Simulation summary

When orthorhombic Mn₂CoNi₅ [Pmmm] is calculated with PBEsol, the atomic volume is 10.7 Å³/atom.
When rock-salt vanadium nitride is calculated with PBEsol (remark: without LO-TO splitting), the highest phonon wavenumber at q = 0 (without LO–TO splitting) is 391 cm^-1.
We ran GW (G0W0 from PBEsol) on tetragonal barium titanate and found that its computed minimum direct band gap is 3.750 eV. Experiment gives it a smallest direct gap of 3.05 eV (tetragonal, single crystal, 298 K, from k^2 extrapolation, optical absorption edge).
When a sheet of ZrSSe (on the lattice of SnSSe) is calculated with LDA, the ionization potential (IP) is 6.09 eV.